r2SCAN+rVV10 predicts that rhombohedral Sr2CaBr6 (R-3, rhombohedral) has a mean atomic volume of 35.1 Å3/atom.